Calculated properties

| Compound | Symmetry | System | Method | Remark | Result |
|---|---|---|---|---|---|
| CGe₆Si₅ | Pm, no. 6 | substitutional Al on the Si site (site 2 of 5), 1 of 10 replaced | hybrid DFT (HSE06) | - | density of electronic states g(E) within roughly 0.4 eV on either side of the Fermi level 0.119 states/eV per atom |
| Fe5Rh | P-3m1 | neutral Rh vacancy, 36-atom cell | MS0 | doubtful | net μ_spin per cell 83.27 μ_B |
| Nb₃O₁₀V | Pm, no. 6 | - | r2SCAN+rVV10 | - | volume 13.4 Å³/atom |
| CrPt₉Ti₂ | P4/mmm, no. 123 | substitutional Mo on the Cr site, 1 of 4 replaced | DFT (r2SCAN) | doubtful | net μ_spin per cell 11.76 μ_B |
| NiAs-type CuSn | P6₃/mmc, no. 194 | substitutional Pt on the Cu site, 1 of 16 replaced | DFT (r2SCAN) | - | lattice constant a 4.136 Å; unit-cell edge length c 5.050 Å; average distance from the dopant site to its 8 nearest neighbors 2.692 Å; volumetric strain based on volume per atom 0.573 % |
| Ge₄LaSr | I-4m2, no. 119 | neutral Sr-on-La antisite, relative to the pure elements, supercell of 30 atoms | MS-PBEl | doubtful: it includes the strain energy of another functional's geometry | formation energy 0.75 eV |
| Al₆BaPt | P4/mmm, no. 123 | neutral Al interstitial, 32 atoms per supercell | hybrid DFT (HSE06) | - | density of electronic states g(E) within roughly 0.4 eV on either side of the Fermi level 0.253 states/eV per atom |
| RhPt2Zn | - | (100) film, about 8 Å thick ({110} on the underlying tetragonal axes), with Pd for the outermost Pt | DFT (LDA) | - | density of electronic states g(E) within roughly 0.2 eV on either side of the Fermi level 1.027 states/eV per atom |
| AgPdSn₄ | P4/mmm, no. 123 | substitutional In on the Sn site, 1 of 16 replaced | DFT (r2SCAN) | - | density of electronic states g(E) within roughly 0.4 eV on either side of the Fermi level 0.411 states/eV per atom |
| Co₄Fe₄Ni₅ | I4/m, no. 87 | - | vdW-DF2 | - | density of electronic states g(E) within roughly 0.4 eV on either side of the Fermi level 1.013 states/eV per atom; spin polarization near E_F -52.28 %; maximum spin magnetic moment on a single atom 2.611 μ_B |
| Ca2RhPdSn4 | Amm2 | neutral Ca-on-Rh antisite, 32-atom cell | DFT (r2SCAN) | - | avg. 1NN radial relaxation around the defect (+ outward, − inward) 0.220 Å; maximum change in position of a host atom 0.310 Å |
| AgMo₆Pt | Pm-3, no. 200 | neutral Pt vacancy, relative to the pure elements, supercell of 32 atoms | OFR2 | doubtful: it includes the strain energy of another functional's geometry | formation energy 3.80 eV |